Within GGA-PBEsol, Al₂PAs (#31) (-1.2% uniaxial strain along [010]) is found to have a longest As–X distance (X = first-shell neighbor) of 2.466 Å and a mean strain normal to the load axis of 0.312 %.
K₂SiAsP (#46) (-2.4% uniaxial strain along [001]) was studied in HSE, where its longest As–X distance (X = first-shell neighbor) equals 2.371 Å and its mean strain normal to the load axis equals 0.523 %.
SrPd₂AsP₃ (#44) was studied in r²SCAN, where its longest As–X distance (X = first-shell neighbor) equals 2.512 Å.
Within r²SCAN, TaNbAs2 (Imm2) (+1.2% biaxial strain in the (001) plane) is found to have a longest As–X distance (X = first-shell neighbor) of 2.645 Å and a strain along the (001) plane normal of -1.147 %.